* Cs₃V₂O₅F₄ [#1]: r2SCAN density 3.72 g/cm³, energy above competing phases 48 meV/atom, cohesive energy 4.77 eV/atom
* LiNiPtO4 [Imma]: r2SCAN+U (remark: the magnetic order is undecided) magnetic moment 0.0 μB/atom
* Li2CrO3 [P-1]: r2SCAN+U (remark: the magnetic order is undecided) magnetic moment 0.3 μB/atom
* LuMoF₆ [#83]: r2SCAN computed least direct gap 2.96 eV